DFT results

Within LDA, the polar Pca2₁ phase of Hf₀.₇₅Zr₀.₂₅O₂ with 3.12 cat.% Ti (zero external stress, single Hf₂₃Zr₈TiO₆₄ SQS cell, lowest-lying free (unconstrained) switching path found, 32-f.u. cell) (remark: not checked against measurements) is found to have a ferroelectric switching barrier of 55.5 meV per formula unit.